Calculated properties

r2SCAN run on tetragonal Ba1 Fe1 Si3 (No. 107) finished: magnetic moment per atom = 0.40 μB per atom
r2SCAN+U run on tetragonal Cu1 O6 Ra1 Si2 (No. 139) finished: theoretical minimum direct band gap = 2.63 eV, bandgap calculated with spin–orbit coupling (SOC) = 2.58 eV
r2SCAN run on Ca2InSn5 (Pbam) finished: electronic density of states at the Fermi level N(E_F) = 0.45 per eV per atom
r2SCAN run on W4Mn3 (P6/mmm) finished: reflectance at 450 nm = 56 %, reflectance at 550 nm = 59 %, reflectance at 633 nm = 60 %, reflectance at 650 nm = 61 %
r2SCAN+rVV10 run on Rb2PuHfTe4 (P2/m) finished: abs(m_spin) on Pu (SOC) = 4.96 μB, abs(m_spin) on Hf (SOC) = 0.33 μB
r2SCAN run on BaPt2Ga (R-3m) finished: Drude plasma frequency = 4.76 eV, root mean square (RMS) electron velocity on the Fermi surface = 6.86 ×10⁵ m/s, resistivity–mean free path product (ρλ) = 16.4 ×10⁻¹⁶ Ω m², plasma frequency along the direction where it is lowest = 2.26 eV, maximum Drude plasma frequency = 5.61 eV, ρ_0λ along the best axis = 12.3 ×10⁻¹⁶ Ω m²
r2SCAN+rVV10 run on rhombohedral ordered Cs0.375Rb0.5Na0.125Br (No. 166) finished: CBM effective mass = 0.40 m_e
r2SCAN run on tetragonal B4 Ca1 Ir4 (No. 86) finished: Ca 3d PDOS at E_F (states/eV/Ca atom) = 0.26, Ir 5d PDOS at E_F (states/eV/Ir atom) = 0.77, B 2p PDOS at E_F (states/eV/B atom) = 0.19
r2SCAN shifted to the HSE06 gap run on orthorhombic In2 O8 Pb1 Pu1 (No. 65) finished: theoretical onset energy in excess of the band gap E_g = 0.34 eV, direct-transition absorption onset at α = 10 × 10⁴ cm⁻¹ = 3.24 eV, direct optical absorption coefficient α at λ = 589 nm = 0.31 per μm, theoretical maximum power conversion efficiency of a 0.5 μm thick solar cell from direct absorption = 14.3 %
r2SCAN+rVV10 shifted to the HSE06 gap run on C13H8N4O (P-1) finished: refractive index in the long-wavelength limit = 1.80, clamped-ion dielectric permittivity ε(∞) = 3.24, real part of the complex refractive index at 589 nm = 1.85, long-wavelength birefringence = 0.364, 589 nm birefringence = 0.407, Abbe's number = 24
r2SCAN run on tetragonal C1 Sc2 Zn1 Zr1 (No. 123) finished: average partial charge on scandium by Bader partitioning = 1.53 e, average partial charge on zirconium by Bader partitioning = 1.37 e, average partial charge on zinc by Bader partitioning = -2.04 e, average partial charge on carbon by Bader partitioning = -2.38 e
r2SCAN+rVV10 run on monoclinic Ni2 Sb4 Sr3 (No. 12) finished: ε_2^inter(3 eV) = 8.9, ε_2^inter(5 eV) = 6.8
r2SCAN run on SrAgScS3 (P21/m) finished: energy separation between the two highest valence bands = 0.41 eV
r2SCAN+rVV10 shifted to the HSE06 gap run on BiInSeS2 (P21/m) finished: refractive index in the long-wavelength limit = 3.09, clamped-ion dielectric permittivity ε(∞) = 9.52, real part of the complex refractive index at 589 nm = 3.62, long-wavelength birefringence = 0.240, 589 nm birefringence = 0.474, direct-transition absorption onset at α = 1 × 10⁴ cm⁻¹ = 2.38 eV
r2SCAN run on rhombohedral Cu1 Sc2 Zn16 (No. 160) finished: average volume per atom = 14.8 Å^3/atom
HSE06 run on CsK3ZnBi2 (P63/mmc) finished: theoretical minimum direct band gap = 1.08 eV, bandgap calculated with spin–orbit coupling (SOC) = 0.61 eV, theoretical E_g^dir (with SOC) = 0.61 eV